Calculated properties

According to r2SCAN meta-GGA, the erbium palladium phosphide ErPdP (Pnma, orthorhombic) has a 450 nm reflectance of 45 %, a 550 nm reflectance of 46 %, a 633 nm reflectance of 45 % and a 650 nm reflectance of 45 %.
At the r²SCAN+rVV10 level, InAu2GeTe4 (I-4, tetragonal) shows a 450 nm reflectance of 35 %, a 550 nm reflectance of 36 %, a 633 nm reflectance of 40 % and a 650 nm reflectance of 40 %.
At the r2SCAN meta-GGA level, intermetallic YbPtZn (Pnma, orthorhombic) shows a 450 nm reflectance of 49 %, a 550 nm reflectance of 55 %, a 633 nm reflectance of 61 % and a 650 nm reflectance of 61 %.
At the r2SCAN meta-GGA level, intermetallic Sr5Mg4Al (P4/mmm, tetragonal) shows a 450 nm reflectance of 58 %, a 550 nm reflectance of 63 %, a 633 nm reflectance of 54 % and a 650 nm reflectance of 53 %.
At the r2SCAN meta-GGA level, intermetallic La3Rh4In2 (C2/m, monoclinic) shows a 450 nm reflectance of 51 %, a 550 nm reflectance of 52 %, a 633 nm reflectance of 52 % and a 650 nm reflectance of 53 %.
At the r2SCAN meta-GGA level, intermetallic BaPt2Zn5 (Immm, orthorhombic) shows a 450 nm reflectance of 55 %, a 550 nm reflectance of 69 %, a 633 nm reflectance of 70 % and a 650 nm reflectance of 69 %.
At the r2SCAN meta-GGA level, the lanthanum nickel bismuth arsenide La2Ni4BiAs3 (P-4m2, tetragonal) shows a 450 nm reflectance of 40 %, a 550 nm reflectance of 48 %, a 633 nm reflectance of 47 % and a 650 nm reflectance of 46 %.
At the r2SCAN meta-GGA level, intermetallic Sr2Pt3 (Immm, orthorhombic) shows a 450 nm reflectance of 42 %, a 550 nm reflectance of 40 %, a 633 nm reflectance of 45 % and a 650 nm reflectance of 46 %.
According to r²SCAN+rVV10, Ru2Te3Se (Pm) has a 450 nm reflectance of 47 %, a 550 nm reflectance of 47 %, a 633 nm reflectance of 48 % and a 650 nm reflectance of 49 %.
According to r2SCAN meta-GGA, intermetallic SrAg4Al4 (I4/m, tetragonal) has a 450 nm reflectance of 61 %, a 550 nm reflectance of 65 %, a 633 nm reflectance of 62 % and a 650 nm reflectance of 62 %.
According to r2SCAN meta-GGA, intermetallic NbMnNi6 (P4/mmm, tetragonal) has a 450 nm reflectance of 65 %, a 550 nm reflectance of 64 %, a 633 nm reflectance of 62 % and a 650 nm reflectance of 62 %.
At the r2SCAN meta-GGA level, the calcium cobalt silicide CaCo3Si2 (P6/mmm, hexagonal) shows a 450 nm reflectance of 41 %, a 550 nm reflectance of 52 %, a 633 nm reflectance of 56 % and a 650 nm reflectance of 58 %.
At the r2SCAN meta-GGA level, intermetallic Mg6GaSn (Amm2, orthorhombic) shows a 450 nm reflectance of 84 %, a 550 nm reflectance of 83 %, a 633 nm reflectance of 84 % and a 650 nm reflectance of 84 %.
At the r2SCAN meta-GGA level, intermetallic Zr3CoAu (C2/m, monoclinic) shows a 450 nm reflectance of 53 %, a 550 nm reflectance of 60 %, a 633 nm reflectance of 61 % and a 650 nm reflectance of 62 %.
At the r2SCAN meta-GGA level, In (P6_3/mmc, hexagonal) shows a 450 nm reflectance of 91 %, a 550 nm reflectance of 92 %, a 633 nm reflectance of 92 % and a 650 nm reflectance of 92 %.
At the r²SCAN+rVV10 level, intermetallic Sn4Bi (R-3m, rhombohedral) shows a 450 nm reflectance of 83 %, a 550 nm reflectance of 83 %, a 633 nm reflectance of 81 % and a 650 nm reflectance of 81 %.